Computed values

[RPBE + harmonic transition-state theory on rescaled rev-vdW-DF2 geometries and vibrations] outward H transport at the MnP-type RhSi(011) surface terminated by Si, axes b < a < c, the most weakly bound atom of an adsorbed layer of 10.1 H atoms/nm² (8 per cell), with the others left on the surface, from its most stable site 2.15 to 4.3 Å deep to that up to 2.15 Å deep, no tunneling (remark: not checked against measurements): log₁₀ rate constant (s⁻¹) at 200 °C = 9.8, log₁₀ rate constant (s⁻¹) at 300 °C = 10.4, log₁₀ rate constant (s⁻¹) at 400 °C = 10.9
[rev-vdW-DF2] *C2H6 → *C2H5 + *H over Ir(100): transition-state C–H bond length for the bond being broken = 1.45 angstrom, magnitude of the TS imaginary frequency with the slab atoms held fixed = 824 1/cm, Q_ads^TS (Bader, net) = 0.07 e, ZPE correction to the forward barrier = -0.10 eV
[DD-PBE0 on HSE06 geometries] rutile O2Sn in P4_2/mnm, Cd on the Sn site (CdSn), charge +1, spin 3/2, about C1 symmetry, nucleus: Sn with 6 O at 2.06 to 2.07 Å, 3.92 Å from the atom with the most spin, mean of 2 alike: atomic spin population (Voronoi partitioning) = -0.002 electrons
[r2SCAN] wurtzite AlN in P63mc, Ca on Al's site next to Zr on Al's site, in its lowest form at each charge (remark: not checked against measurements): lowest principal elastic dipole moment at charge 0 (positive sign: defect expands the lattice) = 19.8 eV, intermediate eigenvalue of the elastic dipole tensor in charge state 0 (positive for lattice expansion) = 31.3 eV, largest principal value of the elastic dipole tensor in charge state 0 (positive for lattice expansion) = 31.4 eV
[r²SCAN with HSE06 band edges + a polaron self-interaction correction] Aurivillius-phase Bi2O9SrTa2 in Cmc2_1, As on the Ta site (AsTa) (remark: the host's gap is unsure; the carriers probably lie mostly on the host's atoms): E(0/+) - E_VBM = 0.78 eV, E_CBM - E(0/+) = 2.99 eV
[r2SCAN] SiO2 on biaxially strained Si0.5Ge0.5(001) (in-plane lattice constant of Si), Si dangling bond (backed by two Si and one Ge, a centre of the Pb family) near the interface, 0.9 Å into the Si0.5Ge0.5 from interface 1, total charge 0, reaction: Si-H + HF → Si-F + H2 (remark: one path at one site in one model; the products have a lower arrangement; not checked against measurements): energy of the transition state relative to the final state = 1.98 eV, energy change of the reaction (products minus reactants) = -0.46 eV
[HISS] O vacancy near the interface between monoclinic HfO2(001) and amorphous SiO2, HfO2 on top, 1.7 Å into the monoclinic HfO2 from interface 2, total charge +1, reaction: H in the O vacancy → the vacancy + H on a nearby anion (remark: one path at one site in one model; not checked against measurements): barrier for the forward reaction = 2.93 eV, energy of the transition state relative to the final state = 0.97 eV, energy change of the reaction (products minus reactants) = 1.96 eV
[ωB97X-D3(BJ)] gas-phase oxidative addition of HF to RhCl(CO)2 to form RhHClF(CO)2: ΔS_r(T = 298 K, P = 1 bar) = -137.5 J/(mol K), change in zero-point energy on reaction = 3.9 kJ mol⁻¹